Computed values

trigonal Ag3LaSb2 (P-3m1, trigonal)
functional: GGA-PBEsol
lowest optical phonon frequency at Γ (imaginary shown as negative): 62.20 cm-1

tetragonal CS2 (carbon disulfide) (P42/mnm, tetragonal), at 1.5 GPa
functional: r2SCAN0
theoretical smallest valence-to-conduction band gap at the same k-point: 4.371 eV

hexagonal Zr3O (P6322, hexagonal), +1% biaxial strain parallel to (0001)
functional: r²SCAN
(0001) out-of-plane strain: -0.702 %

trigonal InCu3AuNi (P3m1, trigonal)
functional: PET-OMat-S (machine-learned potential)
C11: 194.4 GPa
C12: 111.2 GPa
C13: 86.13 GPa
C33: 203.5 GPa
C44: 12.69 GPa

Zr3NbAl2C2 (P-3m1), P-3m1 order with 0% unlike pairs
functional: MACE-MPA-0 (machine-learned potential)
volume: 16.6 Å3/atom

gamma-molybdenum monocarbide (P-6m2, hexagonal), +1% strain applied along the [1-100] axis
functional: HSE
theoretical energy gap: 0.00 eV
measured: unstrained MoC (NaCl type, Fm-3m): band gap = 0 eV (a metal, no gap)

tetragonal Al4Pd3CoSr2 (P-4m2, tetragonal), lattice fixed to that of Sr2CoPd3Ga4
functional: r²SCAN
remark: doubtful: it relaxed to a cell whose proportions differ from the given one's by over 8%
mean density of states in a window of roughly ±0.2 eV centred on EF: 0.466 states/eV per atom
spin polarization near EF: 5.55 %
maximum site-projected spin moment: 1.489 μB

monoclinic In6NSb2PAs2 (Cm, monoclinic), -1.2% biaxial strain parallel to (001)
functional: r²SCAN
cell length a: 15.76 Å
lattice constant b: 4.192 Å
c lattice constant: 10.23 Å
calculated density: 5.754 g/cm3
average nearest-neighbour interatomic distance: 2.498 Å
minimum first-shell distance around Sb: 2.750 Å

rhombohedral AuNi2Fe (R-3m, rhombohedral)
functional: r²SCAN
volume: 13.0 Å3/atom

Ru4CuAl5 (P4/mmm), +1.5% uniaxial strain along [100]
functional: PET-OMAD-S (machine-learned potential)
volume: 13.2 Å3/atom

tetragonal Cr3Pb2As2O2 (I-4m2, tetragonal), -3% biaxial strain in (001), no Poisson relaxation
functional: GGA-PBEsol
net spin moment: 0.37 Bohr magnetons per atom

monoclinic NiRh2 (C2/m, monoclinic)
functional: r²SCAN
calculated density: 11.33 g/cm3
average nearest-neighbour interatomic distance: 2.610 Å
cell length a: 8.336 Å
lattice constant b: 3.716 Å
c lattice constant: 5.272 Å
angle between the a and c axes of the conventional cell: 108.3 °

Zn3Ga3Si2TaO14 (P321)
functional: r²SCAN
volume: 11.1 Å3/atom

monoclinic Ga2Mn2Y2C (C2/m, monoclinic)
functional: r²SCAN
theoretical energy gap: 0.00 eV

rhombohedral GeI3 (R-3, rhombohedral)
functional: HSE06+D3
theoretical smallest valence-to-conduction band gap at the same k-point: 3.007 eV

tetragonal PbMgP2 (I-42d, tetragonal), +2.4% strain applied along the [001] axis
functional: r²SCAN
electron effective mass: 0.09 mₑ